Calculated properties

Formula & Case & Method & Remark & Shift in the O K-edge absorption threshold with respect to the same atom without the defect [eV] & O K-edge XANES centroid shift (same atom, with defect minus without) [eV] \\
\hline
non-crystalline In–Ga–Zn oxide with [In]:[Ga]:[Zn] = 5:1:6 & O atom (neighbours In at 2.09 Å (which has 4 O), In at 2.15 Å (5 O), In at 2.21 Å (5 O), In at 2.44 Å (6 O); 1.77 Å from the defect) at an O vacancy (charge +2; the missing O was bonded to 4 In; nearest metals In at 1.7 Å, In at 2.1 Å, In at 2.3 Å, In at 2.5 Å and Zn at 3.2 Å) & r2SCAN with a full core hole & such values missed their lab check; a learned potential made the glass; includes a lasting rearrangement of the glass & -0.10 & -0.13 \\
amorphous In-Ga oxide (In:Ga = 1:1) & O atom (of a hydroxyl; neighbours In at 2.18 Å (which has 6 O), In at 2.22 Å (6 O), In at 2.38 Å (7 O); H at 0.980 Å; 0.98 Å from the defect) at interstitial H (charge +1; as a hydroxyl; nearest metals In at 2.6 Å, In at 2.7 Å, In at 2.7 Å, In at 3.0 Å and Ga at 3.0 Å) & r2SCAN with half a core hole & such values missed their lab check; a learned potential made the glass; includes a lasting rearrangement of the glass & 2.14 & 1.75 \\
amorphous In-Ga-Zn oxide (In:Ga:Zn = 3:1:2) & O atom (neighbours Ga at 1.87 Å (which has 4 O), In at 2.17 Å (5 O), In at 2.17 Å (5 O); 2.91 Å from the defect) at an O vacancy (charge +2; the missing O was bonded to 1 In, 1 Ga and 2 Zn; nearest metals Zn at 2.3 Å, In at 2.7 Å, Zn at 2.7 Å, Ga at 2.9 Å and Ga at 3.3 Å) & r2SCAN with a full core hole & such values missed their lab check; a learned potential made the glass & -0.13 & -0.29 \\
low-density amorphous structure of InGaZnO$_4$ at 5.24 grams per cubic centimetre & O atom (neighbours Ga at 1.85 Å (which has 4 O), Zn at 1.91 Å (3 O), Zn at 2.06 Å (4 O), Zn at 2.08 Å (3 O); 3.04 Å from the defect) at an O vacancy (charge 0; the missing O was bonded to 1 Ga and 3 Zn; nearest metals Ga at 1.6 Å, Zn at 1.7 Å, Zn at 2.5 Å, Zn at 2.6 Å and Zn at 3.7 Å) & r2SCAN with a full core hole & such values missed their lab check; a learned potential made the glass & -0.07 & 0.12 \\
a-InZnO (In:Zn = 1:3) & O atom (neighbours Zn at 1.98 Å (which has 4 O), In at 2.06 Å (5 O), Zn at 2.07 Å (4 O), In at 2.17 Å (5 O); 3.47 Å from the defect) at an O vacancy (charge +2; the missing O was bonded to 1 In and 3 Zn; nearest metals Zn at 1.7 Å, In at 2.0 Å, Zn at 2.6 Å, Zn at 3.1 Å and Zn at 3.2 Å) & r2SCAN with half a core hole & such values missed their lab check; a learned potential made the glass & -0.32 & 0.27 \\
a-In$_2$O$_3$ & O atom (of a hydroxyl; neighbours In at 2.18 Å (which has 5 O), In at 2.19 Å (5 O), In at 2.29 Å (7 O); H at 1.001 Å; 1.0 Å from the defect) at interstitial H (charge +1; as a hydroxyl; nearest metals In at 2.5 Å, In at 2.5 Å, In at 2.7 Å, In at 2.8 Å and In at 2.9 Å) & r2SCAN with a full core hole & such values missed their lab check; a learned potential made the glass & 2.18 & 1.22 \\
non-crystalline In–Ga–Zn oxide with [In]:[Ga]:[Zn] = 2:1:1 & O atom (neighbours Zn at 1.93 Å (which has 4 O), Zn at 1.95 Å (4 O), In at 2.14 Å (6 O), Ga at 2.16 Å (5 O); 3.12 Å from the defect) at an O vacancy (charge 0; the missing O was bonded to 1 Ga and 2 Zn; nearest metals Ga at 1.6 Å, Zn at 1.6 Å, Zn at 2.8 Å, Zn at 3.0 Å and Zn at 3.3 Å) & r2SCAN with half a core hole & such values missed their lab check; a learned potential made the glass & 0.21 & 0.22 \\
non-crystalline In–Ga–Zn oxide with [In]:[Ga]:[Zn] = 2:1:2 & O atom (of a hydroxyl; neighbours Ga at 1.91 Å (which has 4 O), Zn at 2.08 Å (5 O), In at 2.57 Å (6 O); H at 0.997 Å; 1.0 Å from the defect) at interstitial H (charge +1; as a hydroxyl; nearest metals Ga at 2.3 Å, Ga at 2.5 Å, Zn at 2.7 Å, Ga at 3.3 Å and In at 3.3 Å) & LAK with a full core hole on r2SCAN geometries & such values missed their lab check; a learned potential made the glass; includes a lasting rearrangement of the glass & 1.37 & 0.99 \\
amorphous In-Ga-Zn oxide (In:Ga:Zn = 3:1:1) & O atom (neighbours Zn at 1.92 Å (which has 4 O), Zn at 1.94 Å (4 O), Zn at 1.96 Å (4 O), In at 2.17 Å (6 O); 2.98 Å from the defect) at an O vacancy (charge 0; the missing O was bonded to 2 In and 2 Zn; nearest metals In at 1.7 Å, Zn at 2.1 Å, In at 2.2 Å, Zn at 2.6 Å and Ga at 3.2 Å) & LAK with a full core hole on r2SCAN geometries & such values missed their lab check; a learned potential made the glass & -0.12 & 0.06 \\